Formula & Space group & Case & Theory & Remark & Result \\
\hline
FI$_{3}$Na$_{4}$ & Pm$\bar{3}$m, cubic & - & PBEsol & doubtful: the cell and its end members may not have kept one structure & ΔH$_{mix}$ relative to NaI (Fm$\bar{3}$m) and NaF (Fm$\bar{3}$m) 191.4 meV/atom \\
HgNa$_{2}$Se$_{2}$ & I4/mmm, tetragonal & - & PBEsol & - & calculated electronic band gap 1.00 eV \\
B$_{6}$TaZr$_{2}$ & R$\bar{3}$m, rhombohedral & - & PBEsol & - & B$_{0}$ 273 GPa \\
IrCuAl2 & P-6m2 & on the lattice of AgCuAl2 & PBEsol & - & mean nearest-neighbour (NN) spacing 2.645 Å; average Ir-site bond length (12 nearest neighbors) 2.736 Å \\